isolated AlN(0001) slab of 7 cation planes built from the P6_3mc wurtzite phase, 2×2 cell, with 3 × (OH⁻ added on the positive face and H⁺ added on the negative face), doped with 1 In for Al per 33 Å² cell, dopants in the outermost cation layer at the polarization's positive face
functional: r²SCAN on r²SCAN+rVV10 geometries
remark: the same calculation in r2SCAN+rVV10 missed its lab check
segregation energy from the film's middle (negative if favorable): -1.278 eV per In